r2SCAN predicts that Hf<sub>6</sub>CN<sub>2</sub> in P-31m has a shear modulus G of 75 GPa and a tensile modulus of 197 GPa.
r2SCAN+rVV10 gives RhGeAs in P2<sub>1</sub>/c a D<sub>calc</sub> of 8.28 g/cm3, a decomposition energy (negative if stable) of 34 meV atom⁻¹, a cohesive energy per atom of 4.76 eV per atom and a D(E<sub>F</sub>) of 0.25 per eV per atom.
r2SCAN, quasi-harmonic to first order gives chalcopyrite-type ZnSnP<sub>2</sub> a thermal expansion coefficient along the c axis at 300 K calculated with r2SCAN of 6.4 10⁻⁶/K.
a fit to the RPA's screening (on r2SCAN's bands) predicts that AgMg<sub>2</sub>AlTe<sub>4</sub> in I-42m has an inverse screening radius of 1.12 Å⁻¹.
HSE06 gives Ba<sub>2</sub>Zr<sub>7</sub>O<sub>16</sub> in R-3 a highest principal lattice thermal conductivity at 300 K from the Peierls–Boltzmann equation with the HSE06 hybrid functional of 5.69 W m⁻¹ K⁻¹.
r2SCAN+U gives the (011) surface of monoclinic FeAsO4 in P21/c a surface energy σ of 0.74 J m⁻².
r2SCAN gives inverse perovskite Ti<sub>3</sub>InC a minimum over directions of the phonon-limited resistivity ρ at 300 K (r2SCAN, with SOC correction if any) of 43.12 micro-ohm cm.
Boltzmann equation in r2SCAN gives Ca3Al2N4 in C2/c a r2SCAN BTE coherent share of κ<sub>lat</sub> at 300 K of 9.99 %, a κ<sub>L</sub>,max/κ<sub>L</sub>,min at 300 K (r2SCAN, BTE) of 1.30, a minimum over directions of the lattice thermal conductivity κ<sub>l</sub> at 300 K from r2SCAN Boltzmann transport of 5.08 W m⁻¹ K⁻¹, an average phonon linewidth-to-frequency ratio at 300 K from the Boltzmann transport equation with r2SCAN of 1.76 % and a mean phonon thermal conductivity at 300 K calculated with the r2SCAN functional of 5.75 W m⁻¹ K⁻¹.
r2SCAN+rVV10, from the Fermi surface gives LiSb<sub>4</sub>Te<sub>7</sub> in P3m1 an average unscreened plasma frequency of 1.48 eV.
r2SCAN gives Hf2TiO6 in C2/c a shear modulus G of 95 GPa and a tensile modulus of 252 GPa.
HSEsol predicts that chalcopyrite ZnGeSb<sub>2</sub> in I-42d has an E<sub>form</sub> of -0.04 eV per atom.
LDA predicts that BaRuB in P4/nmm has a D<sub>calc</sub> of 5.60 g/cm3, a decomposition energy (negative if stable) of 22 meV atom⁻¹ and a D(E<sub>F</sub>) of 1.06 per eV per atom.
r2SCAN predicts that MnNi<sub>5</sub>As in P4/mmm has a shear modulus G of 74 GPa and a tensile modulus of 195 GPa.
r2SCAN+rVV10 gives LaNi2GeSb in P4/nmm a D<sub>calc</sub> of 8.16 g/cm3, a decomposition energy (negative if stable) of -3 meV atom⁻¹, a cohesive energy per atom of 4.96 eV per atom and a D(E<sub>F</sub>) of 0.44 per eV per atom.
r2SCAN predicts that Bi<sub>4</sub>O<sub>4</sub>Se<sub>3</sub> in Amm2 has a net magnetization of 0.00 μB per atom.
r2SCAN+rVV10 gives Pb<sub>2</sub>EuI<sub>6</sub> in P-31m a shear modulus G of 7 GPa and a tensile modulus of 18 GPa.